Simulation summary

Fr5PtPoO2 (P4/mmm) by r2SCAN -> lattice constant a 6.131 Å, lattice constant c 9.969 Å